First-principles data

Si(111) with 100% of its topmost atoms present as Si–H (one H each), gain peak (mostly the symmetric C-H stretch of CH3 bonded to Si) in the infrared difference spectrum (after less before, reacting groups only, field normal to the surface, 20 cm-1 line width) of the step Si-H* + SiMe3(NMe2) → Si-SiMe3* + HNMe2, supercell cross-section 1.2 nm² by r2SCAN+rVV10 (remark: the product may have lower forms) => ν̃_harm 3010 1/cm
electron-induced heterolytic cleavage HfOCl → HfCl⁺ + O⁻ in the gas phase by ωB97M-V//ωB97X-D3(BJ) (remark: not checked against measurements; spin-contaminated) => thermochemical threshold at 0 K 12.82 eV
tetragonal P42/nmc Hf0.5Zr0.5O2 with Ge substituting 6.25% of the cations, film constrained in plane to the (001) net of the polar phase, biaxially strained by +2%, own lowest-energy orientation, alloy modeled by one Hf15Zr15Ge2O64 SQS by r2SCAN+rVV10 (remark: the tetragonal cell is distorted, and is tetragonal only on average) => cell volume per cation 34.45 Å^3, mean in-plane stress (tensile positive) 4.7 GPa
acetylacetone (enol) adsorbed on bare hexagonal La2O3(0001), coverage 0.83 per nm², intact by r2SCAN+rVV10 (remark: at best metastable, as a reacted form is lower in r2SCAN+rVV10) => ΔE_ads (negative means binding) -1.47 eV
ALD surface step BH3* + Br* → BH2* + HBr* on Mo(110) with 6.2 nm⁻² of preadsorbed Br, cell cross-section 1.12 nm^2 by rev-vdW-DF2 (remark: the barrier may be too high, as the path starts above the reactants' lowest state) => r(B···H) of the scissile bond in the transition structure 1.52 Å, r(H···Br) of the newly forming bond in the transition structure 1.76 Å, magnitude of the imaginary frequency at the transition state in the rigid-slab approximation 620 1/cm, transition-state net Bader charge of the adsorbate -0.95 e, ZPE correction to the forward barrier -0.16 eV
F on O's site in amorphous In-Zn oxide (In:Zn = 1:5), at an O site originally bonded to Zn at 1.96 Å, Zn at 1.98 Å, Zn at 2.00 Å, In at 2.23 Å by HISS (remark: a learned potential made the glass; not checked against measurements; one site in one model; in a larger cell the conduction band may take its electrons) => transition level (−1/+1) below E_c -0.87 eV
AuCu3 in No. 221, glide on (111) with slip vector 1/6[11-2], slip between atomic layers 2.22 Å apart, 3% tension along the plane normal, energies as enthalpies at fixed normal stress by RPBE on r2SCAN geometries (remark: not checked against measurements) => γ_usf with in-plane atomic positions held fixed and relaxation along the plane normal 105 mJ/m², generalized stacking fault energy (GSFE) at the end of the slip path, relaxed only normal to the fault plane 90.9 mJ/m²
breaking of the In-As bond in a cluster model of InAs, In(OH)2(H2O)-AsH2, on reaction with HF2⁻ in the aqueous phase, pathway with the entering group first bound to the metal, at 1 M etchant with 3 more explicit waters by ωB97M-V/C-PCM//B3LYP-D4 (remark: this method missed its lab check; the change with temperature is unreliable; the metal has fewer neighbors than in many solids, so may react far more easily than its film; the metal may hold too few waters; ωB97M-V's barriers on metals are below measured ones) => lg(k/s⁻¹) per bond from Eyring theory at 80 °C and c(etchant) = 1 mol/L -4.5
gaseous diethylzinc (ZnEt2), Zn atom (bonded to 2 C), gas phase, single molecule by r2SCAN on r2SCAN+rVV10 geometries => Bader effective charge of zinc in the ground state 0.75 e, final-state partial charge on Zn from Bader analysis, including the charge of the core hole 1.30 e
wurtzite Al0.67Sc0.33N with Zn on 2.08% of the cation sites and Si on 2.08% of the cation sites, stress-free, one quasi-random Al30Sc16SiZnN48 cell, single domain by r2SCAN (remark: not checked against measurements) => e33 2.42 C/m2, e31 -0.70 C/m2, e15 -0.24 C/m2, effective thin-film piezoelectric coefficient e31,f -2.17 C/m2
non-crystalline Ga2O3, Ga atom (neighbours O at 1.83, 1.84 and 1.85 Å; H at 1.61 Å; nearest metal Ga at 2.91 Å; 1.61 Å from the defect) at an O vacancy holding one H (charge +1; as H on metal; the missing O was bonded to 3 Ga; nearest metals Ga at 1.7 Å, Ga at 1.9 Å, Ga at 2.1 Å, Ga at 3.3 Å and Ga at 3.4 Å) by r2SCAN (remark: such values missed their lab check; a learned potential made the glass) => ⁷¹Ga quadrupole coupling constant (C_Q) 6.6 MHz, electric-field-gradient (EFG) asymmetry η 0.46
methylated amorphous SiO2 (a model of SiOCH), with 2.8 Si-CH3 and 1.4 OH per nm², (2,4-dimethylpentadienyl)(ethylcyclopentadienyl)ruthenium adsorbed on a full inhibitor layer of acetic acid (bound by AcOH + OH* → C2H3O2* + H2O; 0.7 per nm²), 1.45 nm² cell by HSE06-D3(BJ)//r2SCAN+rVV10 (remark: not checked against measurements; one patch of a glass that a learned potential made; the slab may have a lower form) => non-dissociative adsorption energy (negative if bound) -0.79 eV
aluminum substituted for silicon at the (110) twin boundary in MnP-structured NiSi, 1.47 solutes per nm² of boundary by r2SCAN (remark: not checked against measurements) => segregation energy from the same sort of site in bulk NiSi (negative if bound) at the most stable site -0.33 eV
amorphous HfO2 with 6.7 F per nm², full inhibitor layer of aniline (bound by aniline → aniline*), 1.19 nm² cell, 3.3 molecules per nm² by r2SCAN+rVV10 (remark: one patch of a glass that a learned potential made; the slab has a lower form) => diameter of the largest hole left once the weakest-bound molecule is removed 3.7 Å, vdW surface coverage fraction 0.93, diameter of the largest gap in the layer 1.8 Å, average height of each molecule's highest atom above the surface 3.8 Å
non-crystalline InGaZnO4, In atom (bonded to 6 O; 3.92 Å from the defect) at an O vacancy holding two H (charge 0; as two H on metals; the missing O was bonded to 1 Ga and 2 Zn; nearest metals Zn at 1.5 Å, Zn at 2.7 Å, Zn at 2.8 Å, Zn at 3.5 Å and Ga at 3.5 Å) by r2SCAN (remark: not checked against measurements; a learned potential made the glass; the structure isn't a minimum in HSE06; includes a lasting rearrangement of the glass; with the core hole its sign may differ) => initial-state In 1s core-level binding energy shift relative to the In average in the defect-free film -0.03 eV, ΔE_B(In 1s, initial state) with respect to the same site in the defect-free cell 0.15 eV
TiSi2 in No. 70, (110) facet, outer planes as cut: Si2/Si2/Ti2/Si2 at depths of 0.0/0.7/1.4/2.1 Å, axes: 4.8 × 8.3 × 8.5 Å by RPBE//rev-vdW-DF2 (remark: not checked against measurements) => work function Φ 4.27 eV; vs experiment: TiSi2 (Fddd): work function = 3.95 eV